Computed values

Compound & Case & Functional & Remark & Binding energy (positive if bound) relative to interstitial H 3.8 Å into the amorphous HfO2 (Fermi level at mid-gap of amorphous HfO2) [eV] \\
\hline
defect complex of an oxygen vacancy and an added hydrogen atom near the a-HfO2/a-SiO2 heterointerface & 2.7 Å from interface 1 on the amorphous HfO2 side & HSE06 & one site in one model; includes a wider rearrangement of the stack; a lower structure may be missing; not checked against measurements & -0.80 \\